Calculated properties

low-density a-InGaZnO4 model with ρ = 4.75 g·cm⁻³, O atom (bonded to 1 In and 2 Ga at 1.82 to 2.09 Å) (the lower in coupling of 2 such), pristine, quenched model 3 by HSE06 on r²SCAN geometries (remark: such values missed their lab check; a learned potential made the glass) -> ¹⁷O quadrupole coupling C_Q (eQV_zz/h) 3.97 MHz
a-In–Ga–Zn–O with cation ratio In:Ga:Zn = 2:1:1, O atom (bonded to 3 In; to 4 In without the defect; 3.59 Å from the defect) at an O vacancy (charge +2; the missing O was bonded to 1 In and 2 Ga; nearest metals Ga at 2.3 Å, In at 2.5 Å, Ga at 2.6 Å, In at 3.1 Å and In at 3.6 Å) by DFT (r2SCAN) (remark: such values missed their lab check; a learned potential made the glass) -> ¹⁷O quadrupole coupling C_Q (eQV_zz/h) 5.01 MHz, η (EFG) 0.19
amorphous indium zinc oxide with an atomic In:Zn ratio of 1:5, O atom (bonded to 4 Zn; to 1 In and 4 Zn without the defect; 2.95 Å from the defect) at interstitial H (charge -1; as a hydroxyl; nearest metals Zn at 2.3 Å, Zn at 2.4 Å, Zn at 2.4 Å, Zn at 2.5 Å and In at 2.8 Å) by DFT (r2SCAN) (remark: such values missed their lab check; a learned potential made the glass; it may ionize in a larger cell; metals trap two of the electrons, and in HSE06 such forms are almost never as stable as charge +1) -> ¹⁷O quadrupole coupling C_Q (eQV_zz/h) -1.19 MHz, η (EFG) 0.89
a-In–Ga–Zn–O with cation ratio In:Ga:Zn = 3:1:2, O atom (neighbours In at 2.06 Å (which has 4 O), In at 2.07 Å (5 O), In at 2.17 Å (5 O); 2.08 Å from the defect) at an O vacancy (charge +2; the missing O was bonded to 2 In and 1 Ga; nearest metals In at 2.3 Å, In at 2.4 Å, Ga at 2.6 Å, Zn at 3.4 Å and Ga at 3.5 Å) by LAK on r²SCAN geometries (remark: such values missed their lab check; a learned potential made the glass) -> ¹⁷O quadrupole coupling C_Q (eQV_zz/h) 5.16 MHz, η (EFG) 0.38
a-In–Ga–Zn–O with cation ratio In:Ga:Zn = 2:1:3, O atom (bonded to 2 In, 1 Ga and 1 Zn at 1.97 to 2.28 Å), pristine, quenched model 1 by HSE06 on r²SCAN geometries (remark: such values missed their lab check; a learned potential made the glass) -> ¹⁷O quadrupole coupling C_Q (eQV_zz/h) -2.82 MHz
a-In–Ga–Zn–O with cation ratio In:Ga:Zn = 1:3:2, O atom (bonded to 1 In, 1 Ga and 2 Zn; 3.06 Å from the defect) at interstitial H (charge +1; as a hydroxyl; nearest metals Zn at 2.4 Å, In at 2.5 Å, In at 2.8 Å, Ga at 2.9 Å and Zn at 2.9 Å) by HSE06 on r²SCAN geometries (remark: such values missed their lab check; a learned potential made the glass) -> ¹⁷O quadrupole coupling C_Q (eQV_zz/h) 1.36 MHz
amorphous In-Ga oxide (In:Ga = 3:1), O atom (bonded to 4 In; 3.43 Å from the defect) at an O vacancy (charge +2; the missing O was bonded to 2 In and 1 Ga; nearest metals In at 2.5 Å, In at 2.6 Å, Ga at 2.9 Å, Ga at 3.1 Å and In at 3.5 Å) by HSE06 on r²SCAN geometries (remark: such values missed their lab check; a learned potential made the glass) -> ¹⁷O quadrupole coupling C_Q (eQV_zz/h) -4.03 MHz
amorphous In-Ga-Zn oxide (In:Ga:Zn = 10:1:1), O atom (neighbours Ga at 1.85 Å (which has 4 O), In at 2.09 Å (4 O), In at 2.11 Å (3 O); 3.23 Å from the defect) at an O vacancy holding one H (charge -1; as H on metal; the missing O was bonded to 3 In; nearest metals In at 2.1 Å, In at 2.1 Å, In at 3.1 Å, In at 3.6 Å and Ga at 3.7 Å) by HSE06 on r²SCAN geometries (remark: such values missed their lab check; a learned potential made the glass; it may ionize in a larger cell; metals trap two of the electrons, and in HSE06 such forms are almost never as stable as charge +1; includes a lasting rearrangement of the glass) -> ¹⁷O quadrupole coupling C_Q (eQV_zz/h) 6.49 MHz, η (EFG) 0.59